{"compound": "rhombohedral Ga2SSe", "space_group": "R3m", "method": "PBE+D3(BJ)", "electron effective mass [electron masses]": 0.15}
{"compound": "PbCd4Se5", "space_group": "Imm2", "system": "+0.75% biaxial strain in the (010) plane", "method": "DFT-PBE", "electron effective mass [electron masses]": 0.82}